Computed values

Ni(tmeda)(C2H5)Cl adsorbed on Al-terminated NiAl(100), tmeda: tetramethylethylenediamine by rev-vdW-DF2 (remark: a bond is so stretched that an adsorbate may be little more than its pieces; a pose with a barely broken bond is lower; some starts fell apart, so it may be short-lived) => closest Ni(ads)–Al(surf) contact 2.48 angstrom, closest H(ads)–Al(surf) contact 2.02 angstrom, closest Cl(ads)–Al(surf) contact 2.45 angstrom, r(Ni–C) within the adsorbate 1.95 angstrom, max. C-C bond length (adsorbate) 1.53 angstrom, longest carbon-nitrogen bond length in the adsorbate 1.48 angstrom